Simulation summary

The reaction H* + H* → H2(g) (recombinative desorption) at neighbouring atoms of two dimers in one row (Si-H and Si-H) on hydrogen-terminated Si(001)-2×1 surface (2.36 nm² simulation cell) was studied in transition-state theory on r2SCAN+rVV10 (remark: this method missed its lab check on barriers), where its log10 of the rate constant in s⁻¹ at 400 °C equals -3.1, its log10 of the rate constant in s⁻¹ at 600 °C equals 0.9, its log10 of the rate constant in s⁻¹ at 800 °C equals 3.3 and its log10 of the rate constant in s⁻¹ at 1000 °C equals 5.1.
The reaction O-Sn(NMe2)3* + OH → O-Sn(NMe2)2(OH)* + NMe2 (ligand's substitution by a radical; following O-H* + Sn(NMe2)4 → O-Sn(NMe2)3* + HNMe2; the grafted Sn is bonded to one O of the surface) on hydroxylated α-cristobalite SiO2(101) with 4.9 single silanols per nm² (1.63 nm² simulation cell) was studied in transition-state theory on r2SCAN+rVV10 (remark: not checked against measurements; an electron probably moves on adsorption; the products lie above the transition state; the saddle may be that of another motion; the surface has already gained unpaired spins), where its base-10 logarithm of the rate constant (s⁻¹) at 100 °C, with the adsorbed state as the initial state equals 8.2, its base-10 logarithm of the rate constant (s⁻¹) at 200 °C, with the adsorbed state as the initial state equals 9.1, its base-10 logarithm of the rate constant (s⁻¹) at 300 °C, with the adsorbed state as the initial state equals 9.7 and its base-10 logarithm of the rate constant (s⁻¹) at 400 °C, with the adsorbed state as the initial state equals 10.2.